Mn5Ga2Ge (I-4m2), -2% biaxial strain in the (001) plane | DFT-r2SCAN (remark: not the ground state) | density of states within about 0.4 eV of the Fermi energy 0.676 states/eV per atom | maximum local spin moment 3.821 Bohr magnetons | ΔE vs. the undeformed cell 4.525 meV/atom | average in-plane stress (tensile positive) -2.679 GPa